Q: What does PBEsol give for a slab model of the (100) surface of CaPdAuGa2 (~8 Å thick, indexed on the ordered crystal's axes, outermost Au replaced by Cu)?
A: The theoretical band gap is 0.00 eV.

Task: estimate the PBEsol result for the (10-10) surface of ScPtSn (P63mc) (7.8 Å film).
Answer: theoretical band gap 0.00 eV